First-principles data

LaLuAl2O6 (Imm2) / GGA-PBEsol / electron band mass 0.84 m₀
MgSiO3 (C2/m) / GGA-PBE / electron band mass 0.42 m₀
Sr2ZrO4 (Pbam), +1% biaxial (010) strain at constant perpendicular cell length / GGA-PBE / electron band mass 0.71 m₀
InAlO3 (R32) / LDA / electron band mass 0.25 m₀
SrCa2Zr2Nb2O12 (R-3m) / GGA-PBE / electron band mass 0.55 m₀
21R-SiC, ε = +1.5% along [0001], all other strain components zero / GGA-PBE / electron band mass 0.52 m₀; vs measured: unstrained SiC (phase not stated): electron mass 0.6 m_e
SrCaTi2O6 (Cmcm), +2% biaxial (001) strain at constant perpendicular cell length / PW91 (remark: doubtful) / electron band mass 0.73 m₀
ScInN2 (Pmmn) / GGA-PBE / electron band mass 0.24 m₀
Cu2InAlO4 (Imm2), -0.5% biaxial strain in the (100) plane / GGA-PBE / electron band mass 0.53 m₀
ZrTiO4 (I-4m2) / GGA-PBE / electron band mass 0.77 m₀
Mo2S3Se, sheet, +1.5% uniaxial strain along a shortest lattice vector, other dimensions held / r²SCAN / electron band mass 0.43 m₀
SrPbZr2O6 (P4/mmm), at the lattice parameters of SrCaZr2O6 / r²SCAN (remark: doubtful) / electron band mass 0.82 m₀
LiBiWO6 (Imma), at the lattice parameters of LiSbWO6 / r²SCAN / electron band mass 0.85 m₀
Pb8SSe7 (Amm2) / rev-vdW-DF2 / electron band mass 0.14 m₀
Si2GeO6 (C222), ε = +2% along [100], all other strain components zero / PBEsol+D3 / electron band mass 1.47 m₀
KLaO2 (R-3m), (10-10) biaxial strain, ε = +2.4% / GGA-PBE / electron band mass 0.48 m₀